DFT results

1. amorphous InGaZnO4 (cooled at 270 K/ps), Zn atom (neighbours O at 1.86, 1.87 and 1.89 Å; nearest metal Ga at 2.75 Å; 2.62 Å from the defect) at an O vacancy (charge +2; the missing O was bonded to 1 In and 2 Zn; nearest metals Zn at 2.6 Å, Zn at 2.7 Å, In at 3.1 Å, Zn at 3.5 Å and Ga at 3.6 Å): LAK ΔSCF on r²SCAN geometries (remark: not checked against measurements; a learned potential made the glass; includes a lasting rearrangement of the glass; without the cell's charged background, about 0.2 eV higher per unit of positive charge) Zn 2p core-level binding energy shift relative to the Zn average in the defect-free film 0.58 eV